DFT results

r2SCAN+U predicts that Sr2CoPtO6 (space group P2_1/c, monoclinic) has a product of resistivity and electron mean free path along the least favourable axis of 40.3 ×10⁻¹⁶ Ω m² and a spin polarization of the current of -100 %.

r2SCAN predicts that Sc5Si6 (space group Cmmm, orthorhombic) has an average interband ε₂ between 800 and 2500 nm of 28.

r2SCAN gives X1-Gd2SiO5 a bulk-to-shear modulus ratio of 2.38, a longitudinal wave speed cL of 5.62 km/s, a shear sound velocity of 2.92 km/s, an average sound velocity of 3.27 km/s, a Debye temperature of 414 K and a minimal lattice thermal conductivity (k_min) of 1.2 W/(m·K).

r2SCAN + spin-orbit coupling predicts that V3Fe (space group Fm-3m) has a spin-only magnetisation of 0.17 T.